According to r²SCAN+rVV10, a surface Si atom (bonded to 4 Ni and Si, and to Ti of the adsorbate; 0.2 Å above the adsorbate-free surface's top heavy atom) beside intact adsorbed TiCl4 on bare Pnma-NiSi(010) (shortest cell edge along b) (adsorbed at a surface density of 0.89 × 10¹⁴ per cm²) (remark: the thin slab distorts; the surface is metastable, as it has a lower form; may be in another magnetic state; at best metastable, as a reacted form is lower) has a shortest Si-Ni bond distance of 2.28 angstrom, a maximum Si–Ni bond length of 2.49 angstrom, a Si-Si bond distance of 2.48 angstrom and a substrate–adsorbate bond distance d(Si–Ti) of 2.58 angstrom.